1. gas-phase dissociation YH(tBu)2 → YH(tBu) + tBu: PBE0-D3(BJ)//ωB97X-D3(BJ) (remark: not checked against measurements) dissociation energy at 0 K 2.33 eV
2. ZnO (hexagonal, P63mc) with 6.25% Ta occupancy on the Zn site (2.6×10²¹ cm⁻³), periodic array of neutral dopants, at the undoped r2SCAN lattice, site symmetry 1, no spin-orbit coupling: HSE06 on r²SCAN geometries (remark: not checked against measurements; the host is distorted throughout the cell; another form is close in energy, and other methods may prefer it; its carriers are neither clearly free nor bound) ΔE_V on doping (host-core aligned) -0.053 eV, remaining spectral weight at the top of the valence band 52 %, VBM weight on Ta 0.1 %